Computed values

HSE06 on r2SCAN geometries gives an O atom (bonded to 2 In and 1 Ga at 1.82 to 2.34 Å) in amorphous In-Ga oxide (In:Ga = 1:1) (defect-free, quenched sample 6) (remark: such values missed their lab check; a learned potential made the glass) a quadrupole coupling C_Q of ¹⁷O of 3.85 MHz. r²SCAN gives an O atom (bonded to 2 In and 1 Ga at 1.86 to 2.09 Å) in non-crystalline In–Ga–Zn oxide with [In]:[Ga]:[Zn] = 3:2:1 (melt-quench model no. 6, without defects) (remark: such values missed their lab check; a learned potential made the glass) a quadrupole coupling C_Q of ¹⁷O of 4.90 MHz and a field-gradient asymmetry η of 0.32. HSE06 on r2SCAN geometries predicts that an O atom (bonded to 3 In and 1 Ga; 2.97 Å from the defect) at an O vacancy holding two H (charge +2; as one H on metal and a hydroxyl; the missing O was bonded to 1 In and 2 Ga; nearest metals Ga at 1.9 Å, In at 2.2 Å, Ga at 2.5 Å, Ga at 2.8 Å and Ga at 3.6 Å) in amorphous InGaO_x (In/Ga = 1/2) (remark: such values missed their lab check; a learned potential made the glass) has a quadrupole coupling C_Q of ¹⁷O of -1.29 MHz. HSE06 on r2SCAN geometries gives an O atom (bonded to 4 Zn; 3.28 Å from the defect) at an O vacancy holding one H (charge +1; as H on metal; the missing O was bonded to 1 Ga and 3 Zn; nearest metals Ga at 1.9 Å, Zn at 2.1 Å, Zn at 2.7 Å, Ga at 2.8 Å and Zn at 3.1 Å) in amorphous GaZnO_x (Ga/Zn = 1/1) (remark: such values missed their lab check; a learned potential made the glass) a quadrupole coupling C_Q of ¹⁷O of -2.28 MHz. LAK on r2SCAN geometries predicts that an O atom (bonded to 3 In and 1 Zn; 3.12 Å from the defect) at an O vacancy (charge 0; the missing O was bonded to 4 In; nearest metals In at 1.9 Å, In at 2.3 Å, In at 2.5 Å, In at 2.7 Å and Zn at 3.1 Å) in amorphous In-Zn oxide (In:Zn = 5:1) (remark: such values missed their lab check; a learned potential made the glass; it may ionize in a larger cell) has a quadrupole coupling C_Q of ¹⁷O of 3.55 MHz. HSE06 on r2SCAN geometries predicts that an O atom (bonded to 2 In and 1 Zn at 1.94 to 2.22 Å) in amorphous In-Ga-Zn oxide (In:Ga:Zn = 5:1:6) (defect-free, quenched sample 7) (remark: such values missed their lab check; a learned potential made the glass; the sign means little, as η is near 1) has a quadrupole coupling C_Q of ¹⁷O of -2.69 MHz. LAK on r2SCAN geometries predicts that an O atom (bonded to 4 Zn; 3.81 Å from the defect) at two interstitial H from a split H2 (charge 0; as one H on metal and a hydroxyl; the metals nearest to either H are Zn at 1.6 Å, Zn at 2.3 Å, Zn at 2.4 Å, Zn at 2.4 Å and Zn at 2.6 Å) in amorphous InZnO_x (In/Zn = 1/3) (remark: such values missed their lab check; a learned potential made the glass) has a quadrupole coupling C_Q of ¹⁷O of -0.69 MHz. HSE06 on r2SCAN geometries predicts that an O atom (bonded to 1 Ga and 3 Zn at 1.82 to 2.13 Å) in amorphous GaZnO_x (Ga/Zn = 1/5) (melt-quench model no. 3, without defects) (remark: such values missed their lab check; a learned potential made the glass) has a quadrupole coupling C_Q of ¹⁷O of -1.85 MHz. HSE06 on r2SCAN geometries gives an O atom (bonded to 1 In, 1 Ga and 2 Zn; 2.91 Å from the defect) at an O vacancy (charge +2; the missing O was bonded to 2 In, 1 Ga and 1 Zn; nearest metals Zn at 2.3 Å, Ga at 2.3 Å, In at 2.4 Å, In at 2.4 Å and Zn at 3.7 Å) in amorphous InGaZnO4 (cooled at 3 K/ps) (remark: such values missed their lab check; a learned potential made the glass) a quadrupole coupling C_Q of ¹⁷O of -2.58 MHz. HSE06 on r2SCAN geometries gives an O atom (bonded to 3 Ga at 1.86 to 1.99 Å) in non-crystalline In–Ga–Zn oxide with [In]:[Ga]:[Zn] = 1:4:1 (melt-quench model no. 5, without defects) (remark: such values missed their lab check; a learned potential made the glass) a quadrupole coupling C_Q of ¹⁷O of 5.69 MHz. r²SCAN gives an O atom (bonded to 2 In and 1 Zn at 2.03 to 2.13 Å) in amorphous InZnO_x (In/Zn = 1/2) (melt-quench model no. 6, without defects) (remark: such values missed their lab check; a learned potential made the glass) a quadrupole coupling C_Q of ¹⁷O of -4.04 MHz and a field-gradient asymmetry η of 0.88. HSE06 on r2SCAN geometries gives an O atom (bonded to 3 Ga; 3.21 Å from the defect) at an O vacancy (charge 0; the missing O was bonded to 3 Ga; nearest metals Ga at 1.4 Å, Ga at 1.8 Å, Ga at 2.2 Å, Ga at 3.4 Å and Ga at 3.4 Å) in amorphous InGaO_x (In/Ga = 1/5) (remark: such values missed their lab check; a learned potential made the glass) a quadrupole coupling C_Q of ¹⁷O of 5.45 MHz. LAK on r2SCAN geometries gives an O atom (bonded to 2 In and 2 Zn; 2.13 Å from the defect) at interstitial H (charge +1; as a hydroxyl; nearest metals Zn at 2.4 Å, In at 2.6 Å, Zn at 2.8 Å, In at 2.9 Å and In at 2.9 Å) in amorphous In-Zn oxide (In:Zn = 2:1) (remark: such values missed their lab check; a learned potential made the glass) a quadrupole coupling C_Q of ¹⁷O of 3.51 MHz. HSE06 on r2SCAN geometries gives an O atom (bonded to 4 Ga; 2.93 Å from the defect) at an O vacancy holding two H (charge +2; as one H on metal and a hydroxyl; the missing O was bonded to 3 Ga; nearest metals Ga at 1.9 Å, Ga at 2.0 Å, Ga at 2.1 Å, Zn at 3.0 Å and Ga at 3.1 Å) in amorphous GaZnO_x (Ga/Zn = 5/1) (remark: such values missed their lab check; a learned potential made the glass) a quadrupole coupling C_Q of ¹⁷O of 3.17 MHz. r²SCAN predicts that an O atom (bonded to 3 Ga; 3.89 Å from the defect) at an O vacancy (charge +2; the missing O was bonded to 3 Ga; nearest metals Ga at 1.9 Å, Ga at 2.4 Å, Ga at 2.7 Å, Ga at 3.0 Å and Ga at 3.2 Å) in amorphous Ga2O3 (remark: such values missed their lab check; a learned potential made the glass) has a quadrupole coupling C_Q of ¹⁷O of 6.10 MHz and a field-gradient asymmetry η of 0.30. r²SCAN predicts that an O atom (bonded to 1 Ga and 3 Zn; 3.71 Å from the defect) at an O vacancy with one H 4.8 Å away (charge -1; as H on metal; the missing O was bonded to 1 In and 2 Zn; the metals nearest to the vacant site are In at 1.4 Å, Zn at 2.0 Å, Zn at 2.5 Å, Zn at 3.1 Å and Zn at 3.3 Å) in non-crystalline In–Ga–Zn oxide with [In]:[Ga]:[Zn] = 1:1:2 (remark: such values missed their lab check; a learned potential made the glass; metals trap two of the electrons, and in HSE06 such forms are almost never as stable as charge +1) has a quadrupole coupling C_Q of ¹⁷O of -2.11 MHz and a field-gradient asymmetry η of 0.59.